formula  system  theory  remark  infrared intensity (per cell, field normal to the surface) [km/mol]
clean Si(001)-(2×1) surface  band of the bend of OH bonded to Si (mixed with the Si-O stretch of OH bonded to Si; one mode per cell) at the reacting site after the step H2O(g) → OH* + H* (at the two atoms of one dimer (bare Si and bare Ge)), computational cell 2.4 nm² in area  r²SCAN+rVV10  not checked against measurements; the product may have lower forms  83